- sulvanite Cu3NbTe4 (P-43m): DFT-r2SCAN (remark: another defect is cheaper) lowest antisite pair formation energy 2.89 eV
- Mo5Ge3 (I4/mcm): DFT-r2SCAN lowest antisite pair formation energy 2.14 eV
- Mn2Ge3O8 (P4_332), elements: metals: r2SCAN+U lowest antisite pair formation energy 2.28 eV
- AuK2Sb (Cmcm): DFT-r2SCAN lowest antisite pair formation energy 1.23 eV
- Mn6SmGe6 (P6/mmm): DFT-r2SCAN lowest antisite pair formation energy 2.06 eV
- Zr3GeC2 (P63/mmc): DFT-r2SCAN lowest antisite pair formation energy 5.16 eV
- Pt5Mn (Cmmm): DFT-r2SCAN lowest antisite pair formation energy 0.67 eV
- Ga5Mn2Hf (I4/mmm): DFT-r2SCAN lowest antisite pair formation energy 0.93 eV
- InBa3N (C2/m): DFT-r2SCAN lowest antisite pair formation energy 2.20 eV
- AgTe2 (Pa-3): r2SCAN+rVV10 lowest antisite pair formation energy 1.00 eV
- kesterite Ag2ZnGeS4 (I-4): r2SCAN+rVV10 lowest antisite pair formation energy 0.57 eV
- MoHfSi (Pnma): DFT-r2SCAN lowest antisite pair formation energy 1.50 eV
- Mn3Zn5 (Cmmm): DFT-r2SCAN lowest antisite pair formation energy 0.05 eV
- Pt3CaSi2 (C2/m): DFT-r2SCAN lowest antisite pair formation energy 1.94 eV
- NiSb2O6 (P42/mnm), elements: metals: r2SCAN+U lowest antisite pair formation energy 2.45 eV
- InCdSbTe (R3m): DFT-r2SCAN lowest antisite pair formation energy 0.44 eV
- InSbS (C2/m): r2SCAN+rVV10 lowest antisite pair formation energy 1.58 eV
- AgAlTe2 (I-42d): DFT-r2SCAN lowest antisite pair formation energy 1.32 eV
- ScSn3 (Cmcm): DFT-r2SCAN lowest antisite pair formation energy 2.12 eV
- BiFe (P6_3/mmc): DFT-r2SCAN lowest antisite pair formation energy 1.27 eV
- IrFe2 (Cmcm): DFT-r2SCAN lowest antisite pair formation energy 0.19 eV
- IrMg4La (Pmma): DFT-r2SCAN lowest antisite pair formation energy 1.45 eV
- Ti2ZrTe (I-4), elements: metals: DFT-r2SCAN lowest antisite pair formation energy 0.11 eV
- ZrSrN2 (R-3m): DFT-r2SCAN lowest antisite pair formation energy 2.07 eV
- Al6Co5Mn (P4/mmm), elements: metals: DFT-r2SCAN lowest antisite pair formation energy 0.53 eV
- PrTlTe4 (P4/nbm): DFT-r2SCAN lowest antisite pair formation energy 1.29 eV
- Th2HoSi2 (P4/mbm): DFT-r2SCAN lowest antisite pair formation energy 0.19 eV
- Zr3Mn4Si4 (Immm): DFT-r2SCAN lowest antisite pair formation energy 2.35 eV
- Ca2ZnP2 (Cmc21), elements: metals: DFT-r2SCAN lowest antisite pair formation energy 2.48 eV
- Rh2PtSn4 (C2/m), elements: metals: DFT-r2SCAN lowest antisite pair formation energy 0.21 eV
- spinel In2HgS4: r2SCAN+rVV10 lowest antisite pair formation energy 0.79 eV
- Co4Mn3Ge (P4/mmm), elements: metals: DFT-r2SCAN lowest antisite pair formation energy -0.06 eV